Compound; Symmetry; Case; Method; Remark; IP [eV]
Bi4Sb2Te9; -; 2D sheet; HSE06@PBE; -; 5.32
ordered Sn0.5Ge0.5S0.5Se1.5; Cm, no. 8; 2D sheet, 4 layers; HSE06@PBE; doubtful; 6.46
chalcopyrite CdGeAs2; I-42d; (110) surface, 8.4 Å film; DFT-PBE; -; 4.98
Mg2ZnO3; Immm, no. 71; (001) facet, 9.1 Å film; DFT-HSE06; -; 5.28